Computed values

Formula & Space group & Case & Method & Adsorption energy of NH3 by the try's functional [eV] \\
\hline
HgAl$_2$S$_4$(1 1 0) & I-42m, #121 & slab: large & r²SCAN+rVV10 & -1.44 \\